DFT results

We ran ωB97M-V//ωB97X-D3(BJ) on the gas-phase ion-pair formation e⁻ + tmeda → (CH3)2NCH2CH2⁺ (rearranged) + NMe2⁻ + e⁻ (parent molecule: tetramethylethylenediamine) (remark: not checked against measurements) and found that its thermochemical threshold energy at 0 K is 7.46 eV.
When the NH2⁻ + RuF fragmentation channel in DEA to gaseous RuF(NH2) is calculated with PBE0-D3(BJ)//ωB97X-D3(BJ) (remark: not checked against measurements), the thermochemical threshold energy at 0 K is 2.83 eV.
We ran ωB97M-V//ωB97X-D3(BJ) on the gas-phase dissociative ionization e⁻ + MoCp(NH2) → Mo(NH2) + Cp⁺ + 2 e⁻ (remark: not checked against measurements; a structure keeps a stray imaginary mode) and found that its thermochemical threshold energy at 0 K is 12.18 eV.
We ran B2GP-PLYP-D3(BJ)//ωB97X-D3(BJ) on the gas-phase reaction e + PH2(NH2) → NH2⁺ + PH2 + 2e (remark: not checked against measurements) and found that its thermochemical threshold energy at 0 K is 14.21 eV.
When the gas-phase dissociative electron attachment e⁻ + SiH(OMe)2 → SiH(OMe)⁻ + OCH3 is calculated with ωB97M-V//ωB97X-D3(BJ) (remark: not checked against measurements), the thermochemical threshold energy at 0 K is 2.87 eV.
When dissociative ionization of gaseous SiH3Br into SiH3 + Br⁺ + 2 e⁻ by electron impact is calculated with B2GP-PLYP-D3(BJ)//ωB97X-D3(BJ) (remark: not checked against measurements), the thermochemical threshold energy at 0 K is 15.54 eV.
We ran r²SCAN-D4//ωB97X-D3(BJ) on dissociative ionization of gaseous CH3CF2CH3 into CH3CF2CH2 + H⁺ + 2 e⁻ by electron impact (parent molecule: 2,2-difluoropropane) and found that its thermochemical threshold energy at 0 K is 17.82 eV.
We ran r²SCAN-D4//ωB97X-D3(BJ) on the gas-phase ion-pair formation e⁻ + GeHMeCl → GeMeCl⁺ + H⁻ + e⁻ (remark: not checked against measurements) and found that its thermochemical threshold energy at 0 K is 9.92 eV.
We ran B2GP-PLYP-D3(BJ)//ωB97X-D3(BJ) on the gas-phase dissociative electron attachment e⁻ + CoH(chd) → Co(chd)⁻ + H (chd: 1,3-cyclohexadiene) (remark: not checked against measurements; spin-contaminated; a ground state's spin is unsure) and found that its thermochemical threshold energy at 0 K is 2.44 eV.
We ran ωB97M-V//ωB97X-D3(BJ) on dissociative electron ionisation of an isolated Fe(CO)4(NH3) molecule into Fe(CO)3(NH3)⁺, neutral CO and 2 outgoing electrons (remark: not checked against measurements; far from the other functionals; the double hybrid and the other functionals disagree; a ground state's spin is unsure) and found that its thermochemical threshold energy at 0 K is 7.01 eV.
When the gas-phase dissociative ionization e⁻ + BEt2 → BEt⁺ (rearranged) + C2H5 + 2 e⁻ is calculated with ωB97M-V//ωB97X-D3(BJ) (remark: not checked against measurements), the thermochemical threshold energy at 0 K is 11.51 eV.
We ran r²SCAN-D4//ωB97X-D3(BJ) on the gas-phase ion-pair formation e⁻ + Et2S2 → CH3CH2SSCH2CH2⁺ (rearranged) + H⁻ + e⁻ (parent molecule: diethyl disulfide) (remark: not checked against measurements) and found that its thermochemical threshold energy at 0 K is 9.58 eV.
We ran PBE0-D3(BJ)//ωB97X-D3(BJ) on the gas-phase dissociative electron attachment e⁻ + SiCpCl2 → SiCpCl + Cl⁻ (remark: not checked against measurements) and found that its thermochemical threshold energy at 0 K is -0.90 eV.
We ran ωB97M-V//ωB97X-D3(BJ) on the gas-phase dissociative ionization e⁻ + Ga(NEtMe)3 → Ga(NEtMe)2 + NEtMe⁺ (rearranged) + 2 e⁻ (remark: not checked against measurements) and found that its thermochemical threshold energy at 0 K is 8.34 eV.
We ran r²SCAN-D4//ωB97X-D3(BJ) on the gas-phase dissociative electron attachment e⁻ + GeH2(OMe) → GeH(OMe)⁻ + H (remark: not checked against measurements) and found that its thermochemical threshold energy at 0 K is 1.12 eV.
We ran CCSD(T)//ωB97X-D3(BJ) on the gas-phase dissociative electron attachment e⁻ + Ni(NMe2) → Ni + NMe2⁻ (remark: not checked against measurements; spin-contaminated) and found that its thermochemical threshold energy at 0 K is 1.93 eV.